Simulation summary

Formula & System & Method & Remark & EB(C 1s) (adsorbate-free surface E_vac = 0, calibrated to one experimental line) [eV] \\
\hline
hydroxylated α-cristobalite SiO2(101) (single silanols, 4.9 OH/nm²) & C atom (in C9H23HfN2O; bonded to 2 H, N and C; one of 2 alike) of the adsorbed product of the step O-Hf(NEtMe)3* + iPrOH → O-Hf(NEtMe)2(OiPr)* + HNEtMe (earlier: Hf(NEtMe)4 binds at O-H and loses NEtMe as HNEtMe), adsorbate coverage of 0.61 per nm² & r²SCAN ΔSCF on r²SCAN+rVV10 geometries & its lab check passed, but had no case like this; the product may have lower forms & 290.57 \\